formula; symmetry; system; functional; remark; result
AlN; -; (Sc_{Al}–Si_{Al}) defect complex; DFT (r2SCAN); -; "charge-state transition level (0/+1) referenced to the VBM 4.50 eV; charge-state transition level (−1/0) referenced to the VBM 4.77 eV"
YSc5N6; C2/m; Sc_{i} defect; hybrid DFT (HSE06); further charges may be stable; "charge-state transition level (+2/+3) referenced to the VBM 0.95 eV; charge-state transition level (+2/+3) under the CBM 0.00 eV; charge-state transition level (+1/+2) referenced to the VBM 0.95 eV; charge-state transition level (+1/+2) under the CBM 0.00 eV; charge-state transition level (0/+1) referenced to the VBM 0.95 eV; charge-state transition level (0/+1) under the CBM 0.00 eV"